Simulation summary

## cubic Al₁₂Mo in Im3̄, substitutional Ni impurity at the Al site (Ni(Al)), 8.33% Ni
HSE results
remark: doubtful: this method may have relaxed the cell to another structure than the given one
N(E) within ~0.4 eV of E_F: 0.297 states/eV per atom

## 211 MAX phase AlTi₂C
vdW-DF3-opt2 results
N(E) within ~0.4 eV of E_F: 0.405 states/eV per atom

## orthorhombic AlV₇ in Cmmm, neutral Al vacancy defect (Va(Al)), 32-atom cell
r²SCAN results
N(E) within ~0.4 eV of E_F: 1.202 states/eV per atom

## Mo3Zn in Pm-3n, Al substituting for Zn, 1 in 8
HSE12s results
N(E) within ~0.4 eV of E_F: 0.486 states/eV per atom

## Sn3Se4, sheet
HSE results
N(E) within ~0.4 eV of E_F: 0.375 states/eV per atom

## triclinic MoW₂NbS₈ in P1, substitutional Ta impurity at the W site (Ta(W)) (site 1 of 2), 1 in 6
GGA-PBEsol results
N(E) within ~0.4 eV of E_F: 0.322 states/eV per atom

## tetragonal Ga₃Cu₄PtY₂ in P4̄m2, substitutional La impurity at the Y site (La(Y)), 1 in 8
HSE12s results
N(E) within ~0.4 eV of E_F: 0.432 states/eV per atom

## Ti13Mo13Si2C24 in P1, far pair
r²SCAN results
remark: doubtful: the cells may differ in a second way, such as a distortion that only some of them made, so their differences needn't come from the stated change
N(E) within ~0.4 eV of E_F: 0.112 states/eV per atom

## ZrTa2NbN4 in P4mm
HSEsol results
N(E) within ~0.4 eV of E_F: 0.303 states/eV per atom

## Ta3CN2 in P-6m2, H substituting for N (site 1 of 2), 1 in 16
OFR2 results
N(E) within ~0.4 eV of E_F: 0.343 states/eV per atom

## rhombohedral Sn₂Cu₉Mg in R3̄m
HSE results
N(E) within ~0.4 eV of E_F: 0.270 states/eV per atom

## L10 FeNi
MS-PBEl results
N(E) within ~0.4 eV of E_F: 0.641 states/eV per atom
electron spin polarization in an energy window around E_F: -51.19 %
highest spin moment of any atom: 2.798 μB
observed: Fe0.5Ni0.5 (alloy, Fm-3m): ordered moment = 2.6 μB (for Fe, neutron diffraction and magnetometry)

## cubic CdLi₂Ge in Fm3̄m, neutral Cd vacancy defect (v(Cd)), 32-atom cell
r²SCAN results
N(E) within ~0.4 eV of E_F: 0.301 states/eV per atom

## LaNiO3 in R-3c, Na substituting for La, 1 in 8
GGA-PBEsol results
remark: doubtful
N(E) within ~0.4 eV of E_F: 0.495 states/eV per atom
cell spin magnetic moment: 1.473 μB
highest spin moment of any atom: 0.143 μB

## Cr4ZnGaS8 in I-4m2, neutral Cr vacancy, 28-atom cell
HSE results
N(E) within ~0.4 eV of E_F: 0.082 states/eV per atom
electron spin polarization in an energy window around E_F: 98.35 %
cell spin magnetic moment: 20 μB
highest spin moment of any atom: 2.968 μB

## trigonal ZnIr₂Y₃Mg₃ in P31m, neutral Y vacancy defect (v(Y)), 27-atom cell
optB88-vdW results
N(E) within ~0.4 eV of E_F: 0.625 states/eV per atom

## Hf2ZrVSe8 in P2/m, Ta substituting for Hf (site 1 of 2), 1 in 4
BEEF-vdW results
N(E) within ~0.4 eV of E_F: 0.273 states/eV per atom
electron spin polarization in an energy window around E_F: 66.75 %
cell spin magnetic moment: 3.006 μB
highest spin moment of any atom: 1.633 μB

## tetragonal In₈ZnMg₂ in P4/mmm
GGA-PBEsol results
N(E) within ~0.4 eV of E_F: 0.439 states/eV per atom

## triclinic Sn₂Ge₅ in P1, neutral Sn vacancy defect (v(Sn)) (site 1 of 4), 28-atom cell
r²SCAN results
N(E) within ~0.4 eV of E_F: 0.226 states/eV per atom

## tetragonal Y₂La₂O in P4/mmm, neutral Y antisite on the La site (Y(La)), 30-atom cell
GGA-PBEsol results
N(E) within ~0.4 eV of E_F: 1.006 states/eV per atom

## 4Hb-TaS₂, substitutional Se impurity at the S site (Se(S)) (site 1 of 2), 1 in 24
SG4 results
N(E) within ~0.4 eV of E_F: 0.510 states/eV per atom

## Ag2Cu7 in P-31m
r²SCAN results
N(E) within ~0.4 eV of E_F: 0.292 states/eV per atom

## PdNi7Ge4 in Pm, Fe substituting for Ni (site 2 of 7), 1 in 14
r²SCAN results
N(E) within ~0.4 eV of E_F: 0.473 states/eV per atom

## MoWRe2S4Te4 in Cm
r²SCAN+SOC results
N(E) within ~0.4 eV of E_F: 0.225 states/eV per atom

## cubic PdSr₃Ba in Pm3̄m, neutral O in an interstitial position (Oᵢ), 35-atom cell
r²SCAN results
N(E) within ~0.4 eV of E_F: 0.776 states/eV per atom

## Hf2WCr3 in R-3m, neutral Cr-on-Hf antisite, 24-atom cell
r²SCAN results
remark: doubtful
N(E) within ~0.4 eV of E_F: 0.680 states/eV per atom
cell spin magnetic moment: 0.074 μB
highest spin moment of any atom: 3.017 μB
electron spin polarization in an energy window around E_F: 11.72 %

## Pd3Au4AgSn8 in P-3m1, neutral Ag-on-Au antisite (next to 1 Ag, 1 Pd and 6 Sn), 48-atom cell
GGA-PBEsol results
N(E) within ~0.4 eV of E_F: 0.369 states/eV per atom

## Ni5AgIn9 in P31m
SCAN+rVV10 results
N(E) within ~0.4 eV of E_F: 0.289 states/eV per atom

## cubic Laves phase Rh₂Yb
OFR2 results
remark: 4f moments left out
N(E) within ~0.4 eV of E_F: 1.020 states/eV per atom
highest spin moment of any atom: 0.000 μB

## orthorhombic In₄AuBa₂Ge₃ in C222, substitutional Ga impurity at the Ge site (Ga(Ge)) (4-fold site), 1 in 9
HSE results
N(E) within ~0.4 eV of E_F: 0.315 states/eV per atom

## ε-Fe₃Ge, substitutional Pb impurity at the Ge site (Pb(Ge)), 1 in 6
r²SCAN results
N(E) within ~0.4 eV of E_F: 0.573 states/eV per atom
electron spin polarization in an energy window around E_F: -30.72 %
cell spin magnetic moment: 46.77 μB
highest spin moment of any atom: 2.737 μB

## Ta8Ga2AlGeC4 in Imm2
SOGGA results
N(E) within ~0.4 eV of E_F: 0.380 states/eV per atom